{"compound": "orthorhombic Co17Sb", "space_group": "No. 38", "system": "near configuration", "method": "r²SCAN", "minimum distance between the two antimony atoms [Å]": 2.850}
{"compound": "monoclinic Ge7SbSi16", "space_group": "No. 6", "system": "pair arrangement: intermediate", "method": "r²SCAN", "minimum distance between the two antimony atoms [Å]": 3.900}